trigonal BaIr2P2 [P3221]; r²SCAN; bulk modulus K 136 GPa
trigonal LiBe2NOF6 [P3121]; r2SCAN+D3; bulk modulus K 18 GPa
GaAlN2 [Pmc21]; r2SCAN+rVV10; bulk modulus K 207 GPa
cubic CsFeO2; r2SCAN+U; bulk modulus K 82 GPa